DFT results

At the r2SCAN level, Ti2VCN2 (#139) shows a bulk modulus of 281 GPa.
According to r2SCAN+rVV10, a (211) slab of caesium nitrate (#62) has a surface energy of 0.23 J m⁻².